Calculated properties

amorphous In-Ga-Zn-O (In:Ga:Zn = 2:3:1), O atom (bonded to 2 Ga and 1 Zn at 1.88 to 1.98 Å), quenched sample no. 8, free of defects
functional: HSE06 on r2SCAN geometries
remark: such values missed their lab check; a learned potential made the glass
nuclear quadrupole coupling constant C_Q of ¹⁷O: 5.37 MHz

amorphous In-Ga-Zn-O (In:Ga:Zn = 5:1:3), O atom (bonded to 2 In and 2 Zn at 2.04 to 2.14 Å), quenched sample no. 6, free of defects
functional: DFT-r2SCAN
remark: such values missed their lab check; a learned potential made the glass
nuclear quadrupole coupling constant C_Q of ¹⁷O: 4.45 MHz
quadrupole asymmetry parameter η: 0.65